Calculated properties

Formula & Case & Theory & ΔH$_{sol}$(K on In site) [eV] & In-site substitutional solution enthalpy of K at solute saturation [eV] & Relaxation volume of K on the In site [Å^3] \\
\hline
body-centered tetragonal indium & isolated K solute atom & DFT (r2SCAN) & -0.35 & 0.98 & 14.4 \\